We ran DFT-PBEsol on hexagonal PbHgSr (space group P6_3mc, hexagonal) (remark: doubtful) and found that its electronic DOS in a window of about ±0.2 eV centered on the Fermi energy is 0.237 states/eV per atom. When orthorhombic VPbBaO4 (space group Cmcm, orthorhombic) is calculated with MACE-MPA-0 (machine-learned potential), the frequency of the highest optical mode at Γ in the computed cell is 580.2 cm-1. When rhombohedral In3Al5Pt6Si (space group R3, rhombohedral) is calculated with DFT (r2SCAN), the volume is 17.2 Å^3/atom. We ran r2SCAN+rVV10 on Sb substituting for Te (site 3 of 3) in ZrMoSeTe3 (space group P3m1) (1 in 12) and found that its lattice parameter a is 3.629 Å, its c is 14.05 Å, its average bond length at the dopant site (3 nearest neighbors) is 3.072 Å and its volume change per atom is -1.081 %. We ran SOGGA on monoclinic CoC4N2H8O4 (space group C2/m, monoclinic) and found that its magnetic moment is 0.16 μ_B/atom. When a neutral Hf vacancy (13-fold site) in Hf3ZrRh2 (space group P4/mmm) (24-atom cell, from the pure elements) is calculated with vdW-DF3-opt1 (remark: doubtful: it includes the strain energy of another functional's geometry), the ΔE_f is 2.74 eV. We ran PET-OMAD-S (machine-learned potential) on monoclinic Al7Ag3 (space group C2/m, monoclinic) and found that its volume is 16.2 Å^3/atom. We ran AM05 on hexagonal SnRh2Y(10-10) surface (space group P6_3/mmc, hexagonal) (3.8 Å thick) and found that its WF is 3.10 eV. We ran DFT (r2SCAN) on a neutral P vacancy defect (5-fold site) in orthorhombic Ca2GeP2 (space group Cmc2_1, orthorhombic) (supercell of 30 atoms) and found that its largest atomic shift in the host crystal is 0.355 Å. We ran DFT (r2SCAN) on rhombohedral NiRhV3Ta3 (space group R3, rhombohedral) and found that its incompressibility is 222 GPa. When a neutral Ga-on-Si antisite in Ba2Ga3Si (space group Fmmm) (24-atom cell) is calculated with DFT (LDA), the electronic DOS in a window of about ±0.4 eV centered on the Fermi energy is 0.560 states/eV per atom. We ran DFT-PBEsol on the (001) surface of Ba2HfO4 (space group I4/mmm) (20.0 Å film) and found that its mean nearest-neighbour distance is 2.256 Å, its z_max − z_min of the slab's atomic positions is 17.55 Å and its shortest interatomic contact is 2.053 Å. When the (11-20) surface of LiBa2CuP2 (space group P-6m2) (6.4 Å film) is calculated with hybrid DFT (HSE06), the computed E_g^dir is 1.149 eV. We ran hybrid DFT (HSE06) on Ga incorporated on the Mo sublattice (site 2 of 2) in hexagonal VMo3Se8 (space group P-6m2, hexagonal) (1/9 substitution) (remark: doubtful: the run may have ended in a false, metastable or unconverged electronic or spin state) and found that its electronic DOS in a window of about ±0.4 eV centered on the Fermi energy is 0.179 states/eV per atom, its spin polarization P close to the Fermi level is 6.49 % and its M_tot per cell is 3.002 Bohr magnetons. We ran hybrid DFT (HSE06) on a neutral S vacancy defect in rhombohedral VKS2O8 (space group R-3, rhombohedral) (supercell of 36 atoms) (remark: doubtful) and found that its computed largest gap near E_F is 1.307 eV. We ran DFT (r2SCAN) on the (110) surface of Li2CdSb (space group Fm-3m) (4.7 Å film) and found that its electronic DOS in a window of about ±0.2 eV centered on the Fermi energy is 0.378 states/eV per atom.